crystal & symmetry & case & theory & d_NN(Se–Ga) [Å] & radial force constant of the shortest Se–Ga pair [eV/Å²] & 2nd to 3rd shortest Se–Ga interatomic distance [Å] & Se–Ga stretching force constant for the 2nd to 3rd nearest Ga atoms [eV/Å²] \\
\hline
β-gallium(III) oxide & C2/m & Se replacing O, neutral defect on the three-coordinate oxygen site bonded to two octahedral gallium atoms & DFT-r2SCAN & 2.28 & 11.0 & 2.36 & 8.1 \\